{"formula": "gas-phase dissociative electron attachment e⁻ + Si(NEtMe)(OMe)3 → Si(OMe)3 + NEtMe⁻", "xc": "B2GP-PLYP-D3(BJ)//ωB97X-D3(BJ)", "remark": "not checked against measurements", "E_th (thermochemical, 0 K) [eV]": 3.77}
{"formula": "first transition state in the aqueous cleavage of the Si-H bond of Si-H on the dimer of a nine-atom cage cut from Si(100) and capped with H (a cluster model of silicon) by HF2⁻", "case": "3 further explicit waters, etchant at 1 mol/L, associative path; at this point: Si-F forms", "xc": "B3LYP-D4/C-PCM", "d(Si–H) for the bond to the leaving group [Å]": 1.483, "modulus of the imaginary frequency ω_i [cm-1]": 107, "Si···F distance for the bond being formed [Å]": 2.295, "angle between the forming bond and the leaving-group bond [deg]": 77}